When Ge on Al's site next to Sc on Al's site in wurtzite AlN [P63mc] (in its lowest form at each charge) is calculated with DFT (r2SCAN) (remark: its two charges lie on unlike sites or axes; not checked against measurements), the E(+/−) - E_VBM is 3.99 eV, the pressure coefficient of ε(+1/-1) − E_V is 22 meV/GPa and the d(E_C − E_T)/dp, +1/-1 level is 20 meV/GPa. When Al-site Ca complexed with an Al vacancy (Ca_Al–V_Al) in corundum (Al₂O₃) (minimum-energy configuration at every charge state) is calculated with DFT (r2SCAN) (remark: not checked against measurements), the E(2−/3−) - E_VBM is 1.33 eV, the pressure coefficient of ε(-2/-3) − E_V is 11 meV/GPa and the d(E_C − E_T)/dp, -2/-3 level is 38 meV/GPa. We ran DD-RSH-CAM on Cr at an interstitial site (Crᵢ) in luzonite Ga₀.₇₅Al₀.₂₅As [P-43m, cubic] (ordered phase of the alloy) (remark: a lower state may be missing; a less sure level; less sure for a partly filled d or f shell; a charge may not be stable; this method missed its lab check) and found that its E(2+/+) - E_VBM is 0.20 eV and its E_CBM - E(2+/+) is 1.69 eV. We ran HISS on substitutional S complexed with substitutional Sb (S_Si–Sb_Si) in c-Si (net magnetization 0 μB (q = +1), 1 μB (q = 0)) (remark: it has rearranged away from the named sites; depends on the cell's size; this method missed its lab check) and found that its E(+/0) - E_VBM is 1.36 eV and its E_CBM - E(+/0) is 0.05 eV. We ran G0W0 from r2SCAN + r2SCAN relaxation energies on Y-site Sc (Sc_Y) in YAG (Y₃Al₅O₁₂) (remark: less sure for a partly filled d or f shell; the carriers may be the host's own; a charge may not be stable; the host's gap may be too narrow; not converged with the cell's size; not checked against measurements) and found that its E(0/−) - E_VBM is 6.90 eV. We ran DFT (r2SCAN) on In-site Mo complexed with F at an interstitial site (Mo_In–Fᵢ) in bixbyite In₂O₃ (minimum-energy configuration at every charge state) (remark: one charge would lose its carrier to a band; not checked against measurements) and found that its E(+/0) - E_VBM is 1.97 eV, its pressure coefficient of ε(+1/0) − E_V is -1 meV/GPa and its d(E_C − E_T)/dp, +1/0 level is 35 meV/GPa. When Rh on Ge's site in cristobalite-like GeSe2 [I-42d] is calculated with hybrid DFT (HSE06) (remark: less sure for a partly filled d or f shell; the host's gap may be too narrow), the E(+/0) - E_VBM is 0.40 eV, the E_CBM - E(+/0) is 2.05 eV, the E(0/−) - E_VBM is 0.99 eV, the E_CBM - E(0/−) is 1.46 eV, the E(−/3−) - E_VBM is 2.01 eV and the E_CBM - E(−/3−) is 0.44 eV. We ran DD-RSH-CAM + a hydrogenic model with r2SCAN's band mass on K at an interstitial site (Kᵢ) in ordered AlSb₀.₅As₀.₅ [P-4m2, tetragonal] (ordered phase of the alloy) (remark: a lower state may be missing; spin-orbit coupling matters here, and is left out; this method missed its lab check) and found that its E(+/0) - E_VBM is 1.40 eV and its E_CBM - E(+/0) is 0.02 eV. When Ti on Hf's site next to a vacancy of O in HfSiO4 [I41/amd] (in its lowest form at each charge) is calculated with DFT (r2SCAN) (remark: not checked against measurements), the E(+/0) - E_VBM is 2.41 eV, the pressure coefficient of ε(+1/0) − E_V is -54 meV/GPa and the d(E_C − E_T)/dp, +1/0 level is 79 meV/GPa. We ran DD-RSH-CAM on B at an interstitial site (Bᵢ) in AlSb [F-43m, cubic] (remark: a charge may not be stable; a lower state may be missing; spin-orbit coupling matters here, and is left out; this method missed its lab check) and found that its E(−/2−) - E_VBM is 1.58 eV and its E_CBM - E(−/2−) is 0.21 eV. We ran DFT (r2SCAN) on Hf-site La (La_Hf) in ordered Hf₀.₅Zr₀.₅O₂ [Pc, monoclinic] (net magnetization 1 μB (q = 0), 0 μB (q = -1)) (remark: the same atoms are lower as another defect; this method missed its lab check) and found that its E(0/−) - E_VBM is 0.16 eV and its E_CBM - E(0/−) is 4.31 eV. When an extra Co atom in amorphous Al2SiO5 (mean over cells' lowest sites) is calculated with PBEsol on r2SCAN geometries (remark: not checked against measurements; a learned potential made the glass; charge or spin leaves the guest in some cells; this method may prefer other sites; inside a band), the E(3+/2+) - E_VBM is -0.53 eV.